Computed values

crystal; case; theory; formation energy [eV]
titania(B); neutral titanium vacancy (6-fold site), 36-atom cell, O-rich; MACE-MPA-0+D3(BJ) (machine-learned potential); 4.43